Q: What does HSE06 hybrid DFT give for CaBaSi2N4 (No. 4)?
A: The calculated least direct gap is 4.23 eV.